Computed values

Compound, Symmetry, Theory, Result
C12H8CuN4O2, P-1, r2SCAN+rVV10, copper site moment 0.65 Bohr magnetons
trigonal BaLa2Co, P-3m1, DFT-r2SCAN, barium site moment 0.22 Bohr magnetons